Computed values

* bilayer Hf2PTe2: r2SCAN+rVV10 normal stiffness 49.9 GPa/nm, shear stiffness 17.3 GPa/nm, gap between the layers' outermost nuclei 3.35 Å
* bilayer SiH: r2SCAN+rVV10 (remark: this method failed a lab check: normal stiffness) normal stiffness 22.6 GPa/nm
* bilayer ZnPS3: r2SCAN+rVV10 normal stiffness 54.5 GPa/nm, shear stiffness 12.3 GPa/nm, gap between the layers' outermost nuclei 3.28 Å
* bilayer ScPSe4: r2SCAN+rVV10 normal stiffness 41.2 GPa/nm, shear stiffness 13.6 GPa/nm, gap between the layers' outermost nuclei 1.76 Å
* bilayer ZrTe5: r2SCAN+rVV10 normal stiffness 42.1 GPa/nm, shear stiffness 5.17 GPa/nm, gap between the layers' outermost nuclei 2.05 Å
* bilayer Nb3GeTe6: r2SCAN+rVV10 normal stiffness 61.7 GPa/nm, shear stiffness 16.9 GPa/nm, gap between the layers' outermost nuclei 3.31 Å
* two-layer ZrNBr (bulk space group 59): r2SCAN+rVV10 (remark: this method failed a lab check: normal stiffness) normal stiffness 36.5 GPa/nm
* bilayer CaPSe3: r2SCAN+rVV10 normal stiffness 37.6 GPa/nm, shear stiffness 13.8 GPa/nm, gap between the layers' outermost nuclei 3.22 Å